r²SCAN+rVV10 run on Nb(100) covered by Si2CN4(100) (remark: this method missed its lab check) finished: electronic permittivity of the film along the normal = 2.88
r²SCAN+rVV10 with HSE06 band edges run on SrMoO4(001) grown on GaAs(100) finished: valence offset (film less substrate) = -4.43 eV, conduction offset (film less substrate) = -0.55 eV
r²SCAN+rVV10 with HSE06 band edges run on LiRhO2(0001) grown on cubic HfO2(111) finished: valence offset (film less substrate) = 3.61 eV, conduction offset (film less substrate) = 1.56 eV
r²SCAN+rVV10 run on Ga(010) on La-ended La2SiO5(010) (X1 oxyorthosilicate structure) (remark: this method failed a lab check: a work of adhesion's change between two substrates) finished: work of separation = 1.00 J/m², work of adhesion (at most twice the metal's surface energy) = 1.00 J/m², contact angle = 104 degrees
HSE06 with spin–orbit coupling run on Al0.125Ga0.875As0.8125P0.1875/InAlAs (25% In) interface on GaAs(001) finished: electron barrier from the first layer into the second = 0.008 eV, hole barrier from the first layer into the second = 0.186 eV, computed first layer's gap = 1.596 eV, computed second layer's gap = 1.791 eV
r²SCAN run on GaAs(001) covered by α-FeSi2 finished: interface energy = 2.04 J/m²
r²SCAN+rVV10 run on monoclinic HfO2(10-1) covered by MgGeN2(100) finished: work of separation = 2.23 J/m², shortest distance across = 1.80 Å, interface dipole = -0.18 eV
r²SCAN+rVV10 with HSE06 band edges run on BaSrTi2O6(100) [perovskite (110)] grown on CdTe(110) finished: valence offset (film less substrate) = -2.29 eV, conduction offset (film less substrate) = -0.28 eV
r²SCAN+rVV10 run on YPt3(100) covered by IrO2(110) finished: work of separation = 3.63 J/m², shortest distance across = 2.20 Å, contact potential = 2.12 eV
a dielectric-dependent hybrid with spin–orbit coupling run on β-Al1.5In0.25Ga0.25O3/β-Al0.75Ga1.25O3 on β-Al1.5In0.25Ga0.25O3(−201) finished: electron barrier from the first layer into the second = -0.412 eV, computed first layer's gap = 6.357 eV, computed second layer's gap = 5.933 eV
r²SCAN+rVV10 run on tetragonal HfO2(100) covered by Ta2Se3(10-1) (remark: this method failed a lab check: work of separation) finished: work of separation = 0.72 J/m²
r²SCAN with HSE06 band edges run on Pb3Sn on amorphous SiO2 (remark: a learned potential made the glass; doubtful) finished: hole barrier = 5.297 eV
r²SCAN+rVV10 run on PbS(110) covered by IrO2(101) finished: shortest distance across = 2.30 Å, interface dipole = 1.04 eV
r²SCAN+rVV10 run on La2O2Se(0001) covered by Ta2N(11-2-1) finished: shortest distance across = 2.01 Å, interface dipole = 2.20 eV
r²SCAN+rVV10 run on Fm-3m Au(100) on Fm-3m CsF(100) (remark: this method failed a lab check: work of separation) finished: work of separation = 0.33 J/m²
dielectric-dependent PBE0 run on Ti0.7Sr0.3O1.24N0.31/4H-SiC (remark: a learned potential made the glass) finished: computed insulator gap = 4.259 eV
r²SCAN+rVV10 run on Cu(111)/TiO2-terminated SrTiO3(001) (remark: this method failed a lab check: a work of adhesion's change between two substrates) finished: work of separation = 1.02 J/m², work of adhesion (at most twice the metal's surface energy) = 1.02 J/m², contact angle = 117 degrees
r²SCAN+rVV10 with HSE06 band edges run on SiO2(100) [P4_12_12] grown on Ge(110) finished: valence offset (film less substrate) = -4.18 eV, conduction offset (film less substrate) = 2.71 eV
r²SCAN+rVV10 run on CuZn(110)/MgWO4(010) (remark: this method failed a lab check: a work of adhesion's change between two substrates) finished: work of separation = 0.58 J/m², work of adhesion (at most twice the metal's surface energy) = 0.58 J/m², contact angle = 130 degrees
r²SCAN run on Ga0.7Ba0.3O1.35/4H-SiC (remark: a learned potential made the glass) finished: insulator density = 4.958 g/cm³, insulator's optical permittivity = 3.205
r²SCAN with HSE06 band edges run on Ga2AsSb(110) covered by ZrSi (remark: this method failed a lab check: a barrier's change between two contacts on one III–V crystal; this method failed a lab check: a barrier's change between two nitrides or other such compounds on Si or Ge) finished: electron barrier = 0.10 eV, hole barrier = 0.31 eV
r²SCAN+rVV10 run on trigonal Si3N4(10-10) covered by Pd4S(100) finished: shortest distance across = 2.00 Å, interface dipole = -0.16 eV
a dielectric-dependent hybrid with spin–orbit coupling run on La0.5Y0.5Sc0.75In0.25O3/La0.5Y0.5Al0.5Sc0.5O3 interface on SrTiO3(001) finished: hole barrier from the first layer into the second = 0.212 eV, computed first layer's gap = 6.597 eV, computed second layer's gap = 6.673 eV
r²SCAN+rVV10 with HSE06 band edges run on Pbcn FeAl3Si2(001) on R-3m NiCl2(0001) (remark: this method failed a lab check: a barrier's change between two metals on one substrate) finished: electron barrier = 1.18 eV, hole barrier = 3.05 eV